[r²SCAN on r²SCAN+rVV10 geometries] hydroxylated α-Al2O3(0001) slab carrying 15.3 bridging OH groups per square nanometer of surface, C atom (bonded to H and 2 C; one of 5 alike) of intact adsorbed MgCp2, areal coverage of 0.73 per square nanometer (remark: partly dissociated, with a bond stretched by over 18%): C Bader charge (ground state) = -0.09 e, atoms-in-molecules (AIM) charge on C with the core vacancy present and its charge counted = -1.24 e, screening electrons gained by the adsorbate with the core hole (Bader count, which overstates charge transfer) = 0.12, range (max − min) of C 1s shifts over like atoms in the initial-state approximation = 0.54 eV
[r²SCAN on r²SCAN+rVV10 geometries] amorphous SiO2 with 4.1 OH groups/nm², C atom (in a molecule with no bond to the surface; bonded to 2 H, C and Ga; one of 3 alike) of intact adsorbed GaEt3, areal coverage of 0.69 per square nanometer (remark: one small patch, and a learned potential made the glass; the surface is metastable, as it has a lower form): C Bader charge (ground state) = -0.36 e, atoms-in-molecules (AIM) charge on C with the core vacancy present and its charge counted = -1.15 e, screening electrons gained by the adsorbate with the core hole (Bader count, which overstates charge transfer) = 0.07, range (max − min) of C 1s shifts over like atoms in the initial-state approximation = 0.30 eV
[r²SCAN on r²SCAN+rVV10 geometries] hydroxylated (-111) face of monoclinic-phase HfO2 bearing 2.3 terminal and 2.3 bridging OH groups per square nanometer, C atom (bonded to 2 H and 2 C) of intact adsorbed Si(nPr)(OMe)3, areal coverage of 0.76 per square nanometer: C Bader charge (ground state) = 0.06 e, atoms-in-molecules (AIM) charge on C with the core vacancy present and its charge counted = -1.08 e, screening electrons gained by the adsorbate with the core hole (Bader count, which overstates charge transfer) = 0.11
[r²SCAN on r²SCAN+rVV10 geometries] (OH + H)/Si(100)-(2×1) (one pair per dimer, all OH on one side of the row), C atom (in a molecule with no bond to the surface; bonded to 2 C and N) of intact adsorbed aniline, areal coverage of 0.85 per square nanometer: C Bader charge (ground state) = 0.38 e, atoms-in-molecules (AIM) charge on C with the core vacancy present and its charge counted = -0.86 e, screening electrons gained by the adsorbate with the core hole (Bader count, which overstates charge transfer) = 0.07
[r²SCAN on r²SCAN+rVV10 geometries] bare Ru(0001) slab, C atom (in CH3; bonded to 3 H, and to 3 Ru of the surface) of reacted Hf(MeCp)2Me(OMe) (split into C13H17HfO (on Ru) and CH3 (on Ru)), areal coverage of 0.63 per square nanometer (remark: other products may be lower): C Bader charge (ground state) = -0.49 e, atoms-in-molecules (AIM) charge on C with the core vacancy present and its charge counted = -1.20 e, screening electrons gained by the adsorbate with the core hole (Bader count, which overstates charge transfer) = 0.74
[r²SCAN on r²SCAN+rVV10 geometries] bare Mo(110) slab, C atom (bonded to H, 2 C and Ru; one of 4 alike) of intact adsorbed tricarbonyl(1,3-cyclohexadiene)ruthenium, areal coverage of 0.89 per square nanometer (remark: a charge-transfer final state, so the main line may lie higher): atoms-in-molecules (AIM) charge on C with the core vacancy present and its charge counted = -1.15 e, screening electrons gained by the adsorbate with the core hole (Bader count, which overstates charge transfer) = 0.82